[HSE06] monoclinic Ag2Ca3F8(001) [#10], 9.6 Å slab: calculated smallest valence-to-conduction band gap at the same k-point = 4.485 eV
[HSE12s] hexagonal SnCsSb(11-20) [#186], 4.5 Å slab: electron affinity (EA) = 1.9 eV